[PET-OMat-S (machine-learned potential)] NiPd (P-6m2), 1/1 superlattice: Θ_D (elastic) = 327.6 K
[PBE+D3(BJ)] ordered AlAs0.5P0.5 (R3m), 1/1 superlattice: Θ_D (elastic) = 447.4 K